DFT results

tetragonal Y$_{2}$Ag$_{3}$AuAl$_{4}$ [P-4m2, #115] was studied in r²SCAN, where its number of 4d electrons per yttrium atom in filled states equals 2.1, its occupied Y 4d band centre relative to E$_{F}$ equals -1.99 eV, its number of 4d electrons per silver atom in filled states equals 9.7, its occupied Ag 4d band centre relative to E$_{F}$ equals -5.80 eV, its number of 5d electrons per gold atom in filled states equals 9.6 and its occupied Au 5d band centre relative to E$_{F}$ equals -5.37 eV.

V3O4F2 [P-1] was studied in r2SCAN+U, where its number of 3d electrons per vanadium atom in filled states equals 3.0, its occupied V 3d band centre relative to E$_{F}$ equals -3.19 eV, its number of 2p electrons per oxygen atom in filled states equals 4.9, its occupied O 2p band centre relative to E$_{F}$ equals -4.65 eV, its number of 2p electrons per fluorine atom in filled states equals 5.6 and its occupied F 2p band centre relative to E$_{F}$ equals -6.73 eV.

Within r²SCAN, orthorhombic BaSrCu$_{2}$As$_{4}$ [Amm2, #38] is found to have a number of 5p electrons per barium atom in filled states of 6.0, an occupied Ba 5p band centre relative to E$_{F}$ of -13.40 eV, a number of 3d electrons per copper atom in filled states of 9.7, an occupied Cu 3d band centre relative to E$_{F}$ of -3.21 eV, a number of 4s electrons per arsenic atom in filled states of 1.8 and an occupied As 4s band centre relative to E$_{F}$ of -10.88 eV.

Within r2SCAN+U, Cs3UCl6 [P2_1/c, no. 14] is found to have a number of 5p electrons per cesium atom in filled states of 6.0, a Cs 5p-band center vs. VBM (occupied states) of -9.16 eV, a number of 6d electrons per uranium atom in filled states of 1.7, a number of 5f electrons per uranium atom in filled states of 3.2, a U 5f-band center vs. VBM (occupied states) of -0.07 eV and a number of 3p electrons per chlorine atom in filled states of 5.6.

rhombohedral K$_{5}$AgBi$_{2}$ [R-3m, #166] was studied in r2SCAN+rVV10, where its number of 3p electrons per potassium atom in filled states equals 6.0, its K 3p-band center vs. VBM (occupied states) equals -14.97 eV, its number of 4d electrons per silver atom in filled states equals 9.9, its Ag 4d-band center vs. VBM (occupied states) equals -4.09 eV, its number of 6s electrons per bismuth atom in filled states equals 1.8 and its Bi 6s-band center vs. VBM (occupied states) equals -9.56 eV.

Within r2SCAN+rVV10, rhombohedral K$_{4}$BiPu$_{3}$S$_{8}$ [R-3m, #166] is found to have a number of 3p electrons per potassium atom in filled states of 6.0, a K 3p-band center vs. VBM (occupied states) of -14.13 eV, a number of 6s electrons per bismuth atom in filled states of 1.9, a Bi 6s-band center vs. VBM (occupied states) of -10.44 eV, a number of 6p electrons per bismuth atom in filled states of 2.1 and a number of 6d electrons per plutonium atom in filled states of 2.0.

Within r2SCAN+U, monoclinic NpNbO$_{4}$ [C2/c, #15] is found to have a number of 6d electrons per neptunium atom in filled states of 1.1, a Np 6d-band center vs. VBM (occupied states) of -5.63 eV, a number of 5f electrons per neptunium atom in filled states of 4.1, a Np 5f-band center vs. VBM (occupied states) of -0.28 eV, a number of 4d electrons per niobium atom in filled states of 2.6 and a Nb 4d-band center vs. VBM (occupied states) of -6.11 eV.

tetragonal CaMg$_{30}$NiO$_{32}$ [P4/mmm, #123] was studied in r2SCAN+U, where its number of 3d electrons per nickel atom in filled states equals 8.2, its Ni 3d-band center vs. VBM (occupied states) equals -2.47 eV, its number of 2p electrons per oxygen atom in filled states equals 5.5 and its O 2p-band center vs. VBM (occupied states) equals -2.24 eV.

PdSnSb [F-43m] was studied in r²SCAN, where its number of 4d electrons per palladium atom in filled states equals 9.3, its occupied Pd 4d band centre relative to E$_{F}$ equals -3.63 eV, its number of 5s electrons per tin atom in filled states equals 1.6, its occupied Sn 5s band centre relative to E$_{F}$ equals -6.95 eV, its number of 5p electrons per tin atom in filled states equals 2.4 and its occupied Sn 5p band centre relative to E$_{F}$ equals -3.61 eV.

Li2CePaTe4 [P2/m] was studied in r2SCAN+rVV10, where its number of 5d electrons per cerium atom in filled states equals 1.9, its number of 4f electrons per cerium atom in filled states equals 1.3, its occupied Ce 4f band centre relative to E$_{F}$ equals -0.78 eV, its number of 6d electrons per protactinium atom in filled states equals 2.5, its number of 5f electrons per protactinium atom in filled states equals 1.9 and its occupied Pa 5f band centre relative to E$_{F}$ equals -0.68 eV.

Within r2SCAN+rVV10, triclinic C$_{18}$H$_{26}$Cl$_{2}$N$_{2}$ [P-1, #2] is found to have a number of 2p electrons per carbon atom in filled states of 2.9, a C 2p-band center vs. VBM (occupied states) of -4.59 eV, a number of 1s electrons per hydrogen atom in filled states of 0.7, a H 1s-band center vs. VBM (occupied states) of -5.22 eV, a number of 2p electrons per nitrogen atom in filled states of 3.4 and a N 2p-band center vs. VBM (occupied states) of -6.56 eV.

monoclinic Na$_{3}$ScU$_{2}$N$_{6}$ [C2/m, #12] was studied in r²SCAN, where its number of 3d electrons per scandium atom in filled states equals 1.4, its Sc 3d-band center vs. VBM (occupied states) equals -2.05 eV, its number of 6d electrons per uranium atom in filled states equals 2.0, its U 6d-band center vs. VBM (occupied states) equals -2.97 eV, its number of 5f electrons per uranium atom in filled states equals 2.6 and its U 5f-band center vs. VBM (occupied states) equals -1.46 eV.

TaMoSe2S2 [P-6m2] was studied in r2SCAN+rVV10, where its number of 5d electrons per tantalum atom in filled states equals 3.8, its number of 4d electrons per molybdenum atom in filled states equals 5.2, its occupied Mo 4d band centre relative to E$_{F}$ equals -2.64 eV, its number of 4p electrons per selenium atom in filled states equals 4.2, its occupied Se 4p band centre relative to E$_{F}$ equals -3.14 eV and its number of 3p electrons per sulfur atom in filled states equals 4.4.

Within r2SCAN+rVV10, monoclinic Mg$_{3}$(TeO$_{3}$)$_{2}$Cl$_{2}$ [C2/m, #12] is found to have a number of 2p electrons per oxygen atom in filled states of 5.2 and an O 2p-band center vs. VBM (occupied states) of -2.25 eV.

Within r²SCAN, monoclinic Na$_{2}$Cd$_{2}$O$_{3}$ [P2$_{1}$/c, #14] is found to have a number of 4d electrons per cadmium atom in filled states of 9.9, a Cd 4d-band center vs. VBM (occupied states) of -6.94 eV, a number of 2p electrons per oxygen atom in filled states of 5.3 and an O 2p-band center vs. VBM (occupied states) of -1.68 eV.

Within r2SCAN+rVV10, tetragonal Ba$_{2}$Sr$_{2}$Sb$_{2}$S [I4/mmm, #139] is found to have a number of 3p electrons per sulfur atom in filled states of 5.4 and a S 3p-band center vs. VBM (occupied states) of -3.41 eV.

Within r²SCAN, Pd8AlSn2 [Immm] is found to have a number of 5p electrons per tin atom in filled states of 2.5 and an occupied Sn 5p band centre relative to E$_{F}$ of -3.89 eV.

tetragonal CsKBr$_{2}$F$_{2}$ [I4mm, #107] was studied in r2SCAN+rVV10, where its number of 5p electrons per cesium atom in filled states equals 5.9, its Cs 5p-band center vs. VBM (occupied states) equals -5.80 eV, its number of 3p electrons per potassium atom in filled states equals 6.0, its K 3p-band center vs. VBM (occupied states) equals -11.62 eV, its number of 4p electrons per bromine atom in filled states equals 5.0 and its Br 4p-band center vs. VBM (occupied states) equals -1.94 eV.

cubic SnP$_{2}$ [Pa-3, #205] was studied in r²SCAN, where its number of 5s electrons per tin atom in filled states equals 1.3, its occupied Sn 5s band centre relative to E$_{F}$ equals -8.18 eV, its number of 5p electrons per tin atom in filled states equals 2.2, its number of 3p electrons per phosphorus atom in filled states equals 3.6 and its occupied P 3p band centre relative to E$_{F}$ equals -3.85 eV.

Within r²SCAN, Pt2ZnGa [P4/mmm] is found to have a number of 5d electrons per platinum atom in filled states of 9.1, an occupied Pt 5d band centre relative to E$_{F}$ of -4.05 eV, a number of 3d electrons per zinc atom in filled states of 10, an occupied Zn 3d band centre relative to E$_{F}$ of -7.97 eV, a number of 4s electrons per gallium atom in filled states of 1.3 and an occupied Ga 4s band centre relative to E$_{F}$ of -7.93 eV.

tetragonal La$_{3}$Ni$_{2}$B$_{2}$N$_{3}$ [I4/mmm, #139] was studied in r²SCAN, where its number of 2p electrons per boron atom in filled states equals 2.2, its occupied B 2p band centre relative to E$_{F}$ equals -4.64 eV, its number of 2p electrons per nitrogen atom in filled states equals 3.9 and its occupied N 2p band centre relative to E$_{F}$ equals -3.48 eV.

cubic CuRh$_{2}$Se$_{4}$ [Fd-3m, #227] was studied in r²SCAN, where its number of 3d electrons per copper atom in filled states equals 9.7, its occupied Cu 3d band centre relative to E$_{F}$ equals -2.60 eV, its number of 4d electrons per rhodium atom in filled states equals 8.0, its occupied Rh 4d band centre relative to E$_{F}$ equals -2.70 eV, its number of 4p electrons per selenium atom in filled states equals 4.4 and its occupied Se 4p band centre relative to E$_{F}$ equals -3.71 eV.

Within r²SCAN, RbLaF4 [Pnma] is found to have a number of 2p electrons per fluorine atom in filled states of 5.6 and a F 2p-band center vs. VBM (occupied states) of -1.01 eV.

Within r²SCAN, orthorhombic LaFe$_{2}$AsN [Cmcm, #63] is found to have a number of 4s electrons per arsenic atom in filled states of 1.5, an occupied As 4s band centre relative to E$_{F}$ of -12.37 eV, a number of 4p electrons per arsenic atom in filled states of 3.9, an occupied As 4p band centre relative to E$_{F}$ of -4.52 eV, a number of 2p electrons per nitrogen atom in filled states of 4.1 and an occupied N 2p band centre relative to E$_{F}$ of -4.14 eV.

tetragonal Co$_{3}$Pt$_{5}$ [P4/mmm, #123] was studied in r²SCAN, where its number of 3d electrons per cobalt atom in filled states equals 7.6, its occupied Co 3d band centre relative to E$_{F}$ equals -2.85 eV, its number of 5d electrons per platinum atom in filled states equals 9.0 and its occupied Pt 5d band centre relative to E$_{F}$ equals -3.58 eV.

tetragonal MgIn$_{15}$Bi$_{4}$ [P4/mmm, #123] was studied in r2SCAN+rVV10, where its number of 5s electrons per indium atom in filled states equals 1.3, its occupied In 5s band centre relative to E$_{F}$ equals -4.73 eV, its number of 5p electrons per indium atom in filled states equals 1.8, its occupied In 5p band centre relative to E$_{F}$ equals -3.54 eV, its number of 6s electrons per bismuth atom in filled states equals 1.8 and its occupied Bi 6s band centre relative to E$_{F}$ equals -10.66 eV.

orthorhombic KSrAsO$_{4}$ [P2$_{1}$2$_{1}$2$_{1}$, #19] was studied in r²SCAN, where its number of 3p electrons per potassium atom in filled states equals 6.0, its K 3p-band center vs. VBM (occupied states) equals -11.27 eV, its number of 4s electrons per arsenic atom in filled states equals 0.5, its As 4s-band center vs. VBM (occupied states) equals -7.39 eV, its number of 4p electrons per arsenic atom in filled states equals 1.2 and its As 4p-band center vs. VBM (occupied states) equals -3.95 eV.

Within r²SCAN, MgZnSnO4 [Imma] is found to have a number of 2p electrons per oxygen atom in filled states of 5.2 and an O 2p-band center vs. VBM (occupied states) of -2.07 eV.

Within r2SCAN+U, orthorhombic Ti$_{2}$O$_{3}$F [Pnnm, #58] is found to have a number of 3d electrons per titanium atom in filled states of 2.0, a Ti 3d-band center vs. VBM (occupied states) of -4.85 eV, a number of 2p electrons per oxygen atom in filled states of 4.9, an O 2p-band center vs. VBM (occupied states) of -5.04 eV, a number of 2p electrons per fluorine atom in filled states of 5.6 and a F 2p-band center vs. VBM (occupied states) of -6.13 eV.

Within r2SCAN+rVV10, hexagonal ordered Sr$_{0.5}$Ca$_{0.5}$Te [P6$_{3}$/mmc, #194] is found to have a number of 5s electrons per tellurium atom in filled states of 1.8, a Te 5s-band center vs. VBM (occupied states) of -10.03 eV, a number of 5p electrons per tellurium atom in filled states of 5.4 and a Te 5p-band center vs. VBM (occupied states) of -1.60 eV.

hexagonal Zr$_{2}$Mn$_{4}$P$_{3}$ [P-62m, #189] was studied in r²SCAN, where its number of 4d electrons per zirconium atom in filled states equals 3.3, its occupied Zr 4d band centre relative to E$_{F}$ equals -2.93 eV, its number of 3d electrons per manganese atom in filled states equals 5.9, its occupied Mn 3d band centre relative to E$_{F}$ equals -2.25 eV, its number of 3p electrons per phosphorus atom in filled states equals 3.8 and its occupied P 3p band centre relative to E$_{F}$ equals -4.94 eV.

orthorhombic Rb$_{2}$CuHgCl$_{5}$ [Cmc2$_{1}$, #36] was studied in r2SCAN+rVV10, where its number of 4p electrons per rubidium atom in filled states equals 6.0, its Rb 4p-band center vs. VBM (occupied states) equals -10.73 eV, its number of 3d electrons per copper atom in filled states equals 9.8, its Cu 3d-band center vs. VBM (occupied states) equals -0.64 eV, its number of 5d electrons per mercury atom in filled states equals 10 and its Hg 5d-band center vs. VBM (occupied states) equals -7.26 eV.